First-principles data

Y3Sc3AlN7 [R3m]
functional: DFT-LDA
E_form: -2.26 eV/atom

VWC₂ [P-6m2]
functional: DFT (PBEsol)
E_form: -0.16 eV/atom